Calculated properties

Q: What does r²SCAN give for Rb2SrF4 (space group Pbca)?
A: The quadrupole coupling size (Sr) is 15.9 MHz and the highest NQR line (Sr) is 2.53 MHz.

Q: What does r²SCAN give for Ce2PaNp3P6 (space group C2/m)?
A: The nearest neighbours (Pa–P) is 2.83 Å, the nearest neighbours (Np–P) is 2.86 Å and the nearest neighbours (Ce–P) is 2.92 Å.

Q: What does r²SCAN give for Sr2Ga2Al (space group C2/m)?
A: The states at the Fermi level is 0.48 per eV per atom.

Task: estimate the r²SCAN result for Mg2Pt4AlSi3 (space group P-4m2).
Answer: states at the Fermi level per eV per atom of its element (Pt 5d) 0.30, states at the Fermi level per eV per atom of its element (Al 3p) 0.35 and states at the Fermi level per eV per atom of its element (Si 3p) 0.58